According to HSE06, Na₃SnSi₃O₉F (C2/m, no. 12) has a computed smallest direct gap of 6.14 eV, a computed Eg (with SOC) of 5.98 eV and a computed SOC-corrected minimum direct gap of 6.14 eV. According to HSE06, magnesium manganese sulfide (MgMn₂S₄) (Imma, no. 74) has a computed smallest direct gap of 1.05 eV. At the r²SCAN+U level, cesium yttrium plutonium bromide (CsYPuBr₆) (P3̄1c, no. 163) shows a computed smallest direct gap of 0.90 eV and a computed Eg (with SOC) of 0.57 eV. According to HSE06, C₄H₁₈Cl₄CoN₈O₄ (P2₁/c, no. 14) has a computed smallest direct gap of 4.75 eV. According to r2SCAN, Ca₅SiO₄(AsO₄)₂ (P2₁2₁2₁, no. 19) has a computed smallest direct gap of 4.50 eV. According to r²SCAN+rVV10, C₁₂H₁₁CdCl₂N₅O₃ (P1̄, no. 2) has a computed smallest direct gap of 2.43 eV. At the HSE06 level, Cs3IrH6 (Fm-3m) shows a computed smallest direct gap of 4.17 eV, a computed Eg (with SOC) of 3.78 eV and a computed SOC-corrected minimum direct gap of 3.78 eV. According to HSE06, lanthanum yttrium oxide (La₃Y₁₃O₂₄) (P1, no. 1) has a computed smallest direct gap of 5.42 eV and a computed Eg (with SOC) of 5.31 eV. At the HSE06 level, Cd(PF₆)Cl (P1, no. 1) shows a computed smallest direct gap of 5.08 eV and a computed Eg (with SOC) of 5.01 eV. According to HSE06, C17H13BF2N2O (P-1) has a computed smallest direct gap of 2.51 eV and a computed Eg (with SOC) of 2.48 eV. According to HSE06, GaSe2 (P-1) has a computed smallest direct gap of 1.73 eV and a computed Eg (with SOC) of 1.66 eV. At the HSE06 level, Sr2FeRuO6 (C2/m) shows a computed smallest direct gap of 2.41 eV. At the r²SCAN+U level, sodium cobalt fluoride (Na₃CoF₆) (P2₁/c, no. 14) shows a computed smallest direct gap of 2.55 eV. According to HSE06, SrCdBiI (R-3m) has a computed smallest direct gap of 0.42 eV and a computed Eg (with SOC) of 0.00 eV. According to HSE06, potassium thallium fluoride (KTl₃F₆) (I4/m, no. 87) has a computed smallest direct gap of 4.51 eV, a computed Eg (with SOC) of 4.44 eV and a computed SOC-corrected minimum direct gap of 4.44 eV. According to r²SCAN+rVV10, K₂PtAs₂Se₆ (P3̄, no. 147) has a computed smallest direct gap of 1.21 eV and a computed Eg (with SOC) of 0.81 eV. At the HSE06 level, InAs₃O₉ (Cc, no. 9) shows a computed smallest direct gap of 4.54 eV and a computed Eg (with SOC) of 4.54 eV. According to HSE06, C₁₈H₂₀N₈O₂Pd (P1̄, no. 2) has a computed smallest direct gap of 4.11 eV and a computed Eg (with SOC) of 3.81 eV. At the HSE06 level, La₄PN₂Te₂ (C2/m, no. 12) shows a computed smallest direct gap of 0.78 eV and a computed Eg (with SOC) of 0.71 eV. At the HSE06 level, FeCr₂SeS₃ (Cm, no. 8) shows a computed smallest direct gap of 1.82 eV. At the HSE06 level, C₁₃H₂₂B₂N₂Zn (P1̄, no. 2) shows a computed smallest direct gap of 5.11 eV and a computed Eg (with SOC) of 5.04 eV. At the HSE06 level, cesium lithium zinc chloride (CsLiZn₂Cl₆) (C2/c, no. 15) shows a computed smallest direct gap of 5.61 eV and a computed Eg (with SOC) of 5.61 eV. According to GW (G0W0@r²SCAN), zirconium fluoride (ZrF₄) (P2₁/c, no. 14) has a computed smallest direct gap of 9.65 eV, a Z_VBM of 0.78, a Z(CBM) of 0.83, a computed Eg (with SOC) of 9.61 eV and a computed SOC-corrected minimum direct gap of 9.65 eV. At the HSE06 level, Lu2Cu2O5 (Pna21) shows a computed smallest direct gap of 3.66 eV.